Simulation summary

SiGe with a Si0.9P0.1O2.05 overlayer / dielectric-dependent PBE0 (remark: a learned potential made the glass; this method failed its lab check) / calculated insulator gap: 9.719 eV
Si with a ZrO1.22N0.52 overlayer / dielectric-dependent PBE0 (remark: a learned potential made the glass; this method failed its lab check) / calculated insulator gap: 3.942 eV
amorphous Be0.8Al0.2O1.1 on Si / dielectric-dependent PBE0 (remark: a learned potential made the glass; this method failed its lab check) / calculated insulator gap: 8.001 eV
GaN with a Ba0.7Sc0.3O1.15 overlayer / dielectric-dependent PBE0 (remark: a learned potential made the glass) / calculated insulator gap: 4.460 eV
4H-SiC with an Al0.5Zr0.5O1.5N0.17 overlayer / dielectric-dependent PBE0 (remark: a learned potential made the glass) / calculated insulator gap: 5.364 eV
amorphous Sc0.6Sn0.4O1.7 on GaN / dielectric-dependent PBE0 (remark: a learned potential made the glass) / calculated insulator gap: 4.645 eV
Si with a Si2Ta2O9 overlayer / dielectric-dependent PBE0 (remark: a learned potential made the glass; this method failed its lab check) / calculated insulator gap: 6.757 eV
amorphous B0.9Ga0.1O1.5 on GaN / dielectric-dependent PBE0 (remark: a learned potential made the glass) / calculated insulator gap: 9.457 eV